[DFT (r2SCAN)] IrAl [Pm-3m], vacancy-mediated Pt diffusion, substitutional on the Al site, paired with V_Al: Bader charge on Pt in the most stable configuration = -0.54 e, local magnetic moment on Pt in the most stable configuration = 0 μB, relaxation volume in the lowest-energy state = -2.5 Å³, closest Pt-Ir contact in the lowest-energy structure = 2.67 Å, closest Pt-Al contact in the lowest-energy structure = 2.92 Å